{"compound": "β-AgAlO2", "system": "+4.5% axial strain in the [001] direction", "observed": "unstrained AgAlO2 (orthorhombic β, Pna21): band gap = 2.95 eV", "method": "GW (G0W0@PBEsol)", "calculated energy band gap [eV]": 2.22}
{"compound": "LiHfPtAl", "space_group": "F-43m, #216", "system": "lattice fixed to that of LiHfPtIn", "method": "evGW@r2SCAN", "calculated energy band gap [eV]": 1.63}